When a Zn atom (neighbours O at 1.85, 1.93, 2.00 and 2.11 Å; nearest metal Ga at 2.74 Å; 2.32 Å from the defect) at interstitial H (charge +1; as a hydroxyl; nearest metals Zn at 2.3 Å, In at 2.5 Å, In at 2.6 Å, Ga at 2.8 Å and Zn at 3.0 Å) in amorphous InGaZnO<sub>4</sub> (a-InGaZnO<sub>4</sub>) is calculated with HSE06 on r²SCAN geometries (remark: such values missed their lab check; a learned potential made the glass; the sign means little, as η is near 1), the zinc-67 quadrupolar coupling C_Q is -32.5 MHz and the asymmetry parameter η of the electric field gradient tensor is 0.99.